Calculated properties

## Ta3NbN4 in Pmm2
GAM results
remark: doubtful: it includes the strain energy of another functional's geometry
energy of formation: -0.45 eV/atom